First-principles data

Calculations on C14H14I6Sn in Cc, #9 with DFT (r2SCAN) yield a CBM effective mass of 0.44 m_0.
Calculations on In2Te2S3 in C2/m with HSE06+D3 yield a CBM effective mass of 0.18 m_0.
With DFT (PBEsol), we obtain for NaAu3ZrTe4 in P-42m, #111 (-2.4% isotropic strain within the (100) plane) a CBM effective mass of 0.32 m_0.
With rev-vdW-DF2, we obtain for C6H8P2O4S in P21/m, #11 a CBM effective mass of 2.73 m_0.
With DFT (r2SCAN), we obtain for CsAg2TlSe2 in P-3m1 a CBM effective mass of 0.09 m_0.
With DFT (PBEsol), we obtain for Y2SiMoO8 in I-4, #82 a CBM effective mass of 2.46 m_0.
Calculations on BeZrIrAl in F-43m, #216 with hybrid DFT (HSE06) yield a CBM effective mass of 1.27 m_0.
Calculations on Ba4Sn3O10 in I4/mmm, #139 with DFT (r2SCAN) yield a CBM effective mass of 0.33 m_0.
With r2SCAN+D3(BJ), we obtain for GaSCl in Amm2 (-0.75% biaxial strain in the (001) plane) a CBM effective mass of 0.32 m_0.
With DFT (PBEsol), we obtain for Ge7SSe5Te in R3m, #160 (remark: doubtful: it relaxed to a cell whose proportions differ from the given one's by over 8%) a CBM effective mass of 0.12 m_0.
Calculations on H8As2ClF in F-43m, #216 with WC yield a CBM effective mass of 0.37 m_0.
Calculations on C5H6N2O5 in P-1, #2 with rVV10 (remark: doubtful) yield a CBM effective mass of 6.21 m_0.
With DFT-LDA, we obtain for Bi3SbS3 in P21/m, #11 a CBM effective mass of 0.14 m_0.
Calculations on C8H6N2O2S4 in P-1, #2 (under an applied pressure of 0.5 GPa) with r2SCAN+rVV10 yield a CBM effective mass of 0.98 m_0.
With LMBJ, we obtain for Zn2CdSnO4 in Imm2, #44 a CBM effective mass of 0.70 m_0.
With hybrid DFT (HSE06), we obtain for Mg2CuAlTe4 in I-42m, #121 a CBM effective mass of 0.17 m_0.
Calculations on Cd3Mg3Se2Te4 in Cm with DFT (PBEsol) yield a CBM effective mass of 0.12 m_0.
With r2SCAN+rVV10, we obtain for 2H-molybdenum(IV) telluride (+1.5% isotropic strain within the (11-20) plane) (remark: doubtful) a CBM effective mass of 0.55 m_0.
Calculations on ScHI2 in R3m (+4.5% shear strain between [1-100] and [0001]) with optB88-vdW (remark: doubtful) yield a CBM effective mass of 1.11 m_0.
Calculations on Sr2In2O2S3 in C2/m, #12 with DFT (PBEsol) yield a CBM effective mass of 0.24 m_0.
Calculations on ordered GaTe0.5Se0.5 in P3m1, #156 (P3m1 ordering, 33% unlike pairs) with MS1 yield a CBM effective mass of 0.15 m_0.
With DFT (r2SCAN), we obtain for Rb4CuAu3O8 in Cm, #8 a CBM effective mass of 2.61 m_0.
Calculations on Ag2ZnSiS4 in I-4 (-4.5% biaxial strain in the (001) plane, other dimensions held) with DFT (PBEsol) yield a CBM effective mass of 0.21 m_0.
With r2SCAN+D4, we obtain for Hg3Bi2S2Cl8 in C2/m a CBM effective mass of 1.42 m_0.
Calculations on LiAgScAlSe4 in Ama2, #40 with DFT (PBEsol) yield a CBM effective mass of 0.31 m_0.
With rVV10, we obtain for C20H14N2 in P-1, #2 (remark: doubtful: the cell isn't fully relaxed) a CBM effective mass of 3.03 m_0.
Calculations on WInO4 in P-3m1, #164 (-2% isotropic strain within the (10-10) plane) with DFT (PBEsol) yield a CBM effective mass of 1.94 m_0.
With DFT-LDA, we obtain for Na2Bi2O2SSe in P4mm, #99 a CBM effective mass of 0.23 m_0.
Calculations on carbon dioxide phase III with r2SCAN+D4 yield a CBM effective mass of 0.71 m_0.
Calculations on BaSrZr2O6 in Amm2 (+1% biaxial strain in the (100) plane) with mBJ (remark: doubtful: the result may have an error that comes from the set-up or the analysis) yield a CBM effective mass of 0.68 m_0.
Calculations on ordered As2Te1.5S1.5 in Cm, #8 (+2.4% isotropic strain within the (001) plane) with HSE06+D3 (remark: doubtful) yield a CBM effective mass of 0.28 m_0.
Calculations on Si2GeO6 in C222 with SCAN yield a CBM effective mass of 0.53 m_0.